GaN, Si$_{Ga}$–Mn$_{Ga}$ complex, charge 0, spin 5/2, about Cs symmetry, nucleus: Ga with 4 N at 1.90 to 2.03 Å, 3.17 Å from the atom with the most spin, mean of 2 alike
functional: r2SCAN on HSE06 geometries
remark: the isotropic part lacks core polarization; in a test radical the isotropic part was over 25% off the all-electron value
⁶⁹Ga isotropic hyperfine coupling: 11.0 MHz
⁶⁹Ga anisotropic hyperfine parameter b (A∥ = a + 2b): 0.60 MHz